First-principles data

1. tellurium dioxide (C2/c, no. 15), conduction-band electrons: HSE06 + spin-orbit coupling thermopower at room temperature for a doping level of 1e+18 cm⁻³ -480 μV K⁻¹, thermopower at room temperature for a doping level of 1e+19 cm⁻³ -284 μV K⁻¹, thermopower at room temperature for a doping level of 1e+20 cm⁻³ -117 μV K⁻¹, thermopower at room temperature for a doping level of 1e+21 cm⁻³ -38 μV K⁻¹